compound & case & functional & remark & result \\
\hline
F_i in a supercell of m-ZrO2(010) between TiN(001) electrode slabs with an added 5.5 O per nm² & within the electrode, d = 2.4 Å from interface 1, 9.2×10¹³ cm^-2 & DFT-HSE06 & one site in one model; the defect moves or rebonds away from this site; not checked against measurements & formation energy at the electrode's Fermi level (against F2 molecules) -0.47 eV \\
Ti_Hf defect in an a-HfO2/a-SiO2 stack between TiN(001) electrodes with 1.7 surplus O/nm² & 11.4 Å from the electrode's outer plane at interface 1 (with the amorphous HfO2) and 0.8 Å from the boundary between the oxides, in the amorphous HfO2, at a site bonded to 6 O, 8.6×10¹³ per cm² & DFT-HSE06 & one site in one model; includes a wider rearrangement of the stack; a hybrid's energy for a metal is a doubtful reference; not checked against measurements & formation energy at the electrode's Fermi level (against hcp Ti and hcp Hf) 0.03 eV \\